Calculated properties

| compound | symmetry | functional | elastic stiffness c44 [GPa] | isotropic Poisson ratio (VRH) | longitudinal wave velocity of the polycrystalline aggregate [km/s] | polycrystalline shear wave velocity [km/s] | Debye characteristic temperature from elastic data [K] |
|---|---|---|---|---|---|---|---|
| ordered Hg₀.₅Zn₀.₅Se₀.₅Te₀.₅ | R3m | PET-MAD-S 1.6 (machine-learned potential) | 16.67 | 0.332 | 3.179 | 1.595 | 173.6 |